According to PBE+D3(BJ), WVS₂Se₂ (P3m1, no. 156) has a ρ_calc of 6.956 g/cc, a mean nearest-neighbor separation of 2.418 Å, a lattice parameter along the a axis of 3.215 Å, a lattice parameter c of 12.19 Å and a mean distance between the tungsten site and the 6 closest atoms of 2.471 Å.